Simulation summary

We ran DFT-r2SCAN on Au4InPd7 in P-43m (remark: doubtful: the cell and its end members may not have kept one structure) and found that its energy of mixing from AuIn2 and AuPd2 in the Fm-3m structure is -122.4 meV/atom.

We ran rev-vdW-DF2 on AuInPd in F-43m, No. 216 (remark: doubtful: the cell and its end members may not have kept one structure) and found that its energy of mixing from AuIn2 and AuPd2 in the Fm-3m structure is -217.0 meV/atom.